crystal  theory  result
Sb for Si in plane 3 (site 1, with 4 Si as neighbours) at a contact of amorphous Ti0.50Si0.50 on Si, sample 7  HSE06 + spin-orbit coupling  ΔE_seg (bulk reference) 0 eV; electron injection barrier shift -0.465 eV
O adsorbed on monolayer Ir on Rh(111) under -3.7% strain  the mean of r2SCAN and BEEF-vdW  O adsorption energy at 1/4 ML coverage -1.34 eV; swap energy of the two topmost layers of the oxygen-covered surface -0.18 eV atom⁻¹
O adlayer formed by exposing a monolayer of Rh on Pt(111) to 3 langmuir of O2 at 350 K  kinetic Monte Carlo on the mean of r2SCAN and BEEF-vdW  Θ(O) 0.29 ML
O adlayer formed by exposing a monolayer of Pd on Pt(111) to 100 langmuir of O2 at 300 K  kinetic Monte Carlo on r2SCAN (VASP)  Θ(O) 0.22 ML
O adsorbed on monolayer Ru on Ir(111) under +8% strain  r2SCAN (VASP, k points: 12, layers: 4)  O adsorption energy at 1/4 ML coverage -3.49 eV; O adsorption energy (θ = 1/4 → 1/2 ML) -2.72 eV
O adlayer formed by exposing a monolayer of Pt on Ir(111) to 3 langmuir of O2 at 350 K  the mean of r2SCAN and BEEF-vdW  adsorption energy E_ads of the final O adatoms -0.64 eV; average E_ads of O -0.57 eV
As for Si in plane 4 (site 1, with 3 Ge and 1 Si as neighbours) at a contact of amorphous Ti0.50(Si,Ge)0.50 on Si0.5Ge0.5, sample 7  r2SCAN  V_doped − V_undoped 2.96 Å3; remaining energy difference once the dopant is removed 9e-05 eV; abs(ΔV) remaining after removal of the dopant 0.046 Å3
O/Co(0001) at +1% strain  BEEF-vdW (VASP, free layers: 2, layers: 4)  O adsorption energy at 1/4 ML coverage -2.33 eV; change in work function at a coverage of 1/4 monolayer 0.85 eV
O_ads on (111)-oriented Rh  r2SCAN (VASP, four layers)  O adsorption energy at 1/4 ML coverage -2.08 eV; wavenumber of the perpendicular mode of adsorbed O at 1/4 ML 484 cm-1
O_ads on Ru(0001) (O2 dose 1.38 L, dosing temperature 350 K)  BEEF-vdW (VASP)  adsorption energy E_ads of the final O adatoms -2.12 eV; average E_ads of O -2.63 eV
P for Si in plane 4 (site 1, with 4 Si as neighbours) at a contact of amorphous Ni0.50(Si,Ge)0.50 on Si0.5Ge0.5, sample 3  r2SCAN (VASP, relaxed)  ΔE_seg (bulk reference) -0.5 eV; electron injection barrier shift -0.501 eV; V_doped − V_undoped -1.53 Å3
a Σ19(116) grain boundary in Mo  r2SCAN (our DFT code, on a learned potential's structure)  specific resistance AR 0.82 fΩ m²